At the phonons alone in PBEsol, at 300 K level, the Hf-Al compound HfAl2 (Fd-3m, #227) shows an electron λ_mfp(300 K) of 20.2 nm.
At the phonons alone in PBEsol, at 300 K level, the La-Lu-Cd-In compound LaLuCd2In2 (P3m1, #156) shows an electron λ_mfp(300 K) of 19.1 nm.
At the phonons alone in PBEsol, at 300 K level, the Mg-Pd compound Mg2Pd (I4/mcm, #140) shows an electron λ_mfp(300 K) of 24.0 nm.
According to phonons alone in r²SCAN, at 300 K, ThIrSb (P63mc) has an electron λ_mfp(300 K) of 7.0 nm.
At the phonons alone in PBEsol, at 300 K level, CaBN (C2/m) shows an electron λ_mfp(300 K) of 9.6 nm.
At the phonons alone in PBEsol, at 300 K level, L12 ScAl3 shows an electron λ_mfp(300 K) of 22.0 nm.
At the phonons alone in PBEsol, at 300 K level, LaRh2Ge2 (lanthanum rhodium germanide) (I4/mmm, #139) shows an electron λ_mfp(300 K) of 7.5 nm.
At the phonons alone in r²SCAN, at 300 K level, the Li-Pt-Zn compound LiPt2Zn (Fm-3m, #225) shows an electron λ_mfp(300 K) of 30.3 nm.
At the phonons alone in PBEsol, at 300 K level, the K-Al-Sn compound KAlSn (P4/nmm, #129) shows an electron λ_mfp(300 K) of 8.9 nm.
At the phonons alone in PBEsol, at 300 K level, the Pd-Cd-Zn compound Pd2CdZn (I4/mmm, #139) shows an electron λ_mfp(300 K) of 34.0 nm.
According to phonons alone in PBEsol, at 300 K, CaYPo2 (R-3m, #166) has an electron λ_mfp(300 K) of 4.0 nm.
At the phonons alone in PBEsol, at 300 K level, the Li-Ba-Sn compound LiBaSn2 (Cmcm, #63) shows an electron λ_mfp(300 K) of 3.1 nm.
According to phonons alone in r²SCAN, at 300 K, Li3In2 (R-3m) has an electron λ_mfp(300 K) of 14.9 nm.
According to phonons alone in PBEsol, at 300 K, the Y-Co-Ru-Ga compound Y2CoRuGa (Imm2, #44) has an electron λ_mfp(300 K) of 4.9 nm.
At the phonons alone in PBEsol, at 300 K level, the Li-Pd-Al compound LiPdAl2 (Fm-3m, #225) shows an electron λ_mfp(300 K) of 19.4 nm.
At the phonons alone in PBEsol, at 300 K level, LaAlSi2 (lanthanum aluminum silicide) (P-3m1, #164) shows an electron λ_mfp(300 K) of 10.1 nm.
According to phonons alone in PBEsol, at 300 K, YPtP (yttrium platinum phosphide) (P-6m2, #187) has an electron λ_mfp(300 K) of 6.3 nm.
According to phonons alone in PBEsol, at 300 K, L12 LiAu3 has an electron λ_mfp(300 K) of 21.4 nm.
According to phonons alone in PBEsol, at 300 K, the Zr-Mo-Ru compound Zr2MoRu (Fm-3m, #225) has an electron λ_mfp(300 K) of 6.3 nm.
According to phonons alone in PBEsol, at 300 K, the Lu-Cu-Zn-Al compound LuCuZnAl (F-43m, #216) has an electron λ_mfp(300 K) of 12.5 nm.
According to phonons alone in r²SCAN, at 300 K, the Pt-Hg compound PtHg4 (Im-3m, #229) has an electron λ_mfp(300 K) of 18.1 nm.
According to phonons alone in PBEsol, at 300 K, Li2PdGe2 (I41/amd) has an electron λ_mfp(300 K) of 8.1 nm.
At the phonons alone in PBEsol, at 300 K level, CuSe (copper selenide) (P63mc, #186) shows an electron λ_mfp(300 K) of 4.6 nm.
According to phonons alone in PBEsol, at 300 K, the Y-Au-Sn compound YAuSn (P63mc, #186) has an electron λ_mfp(300 K) of 28.2 nm.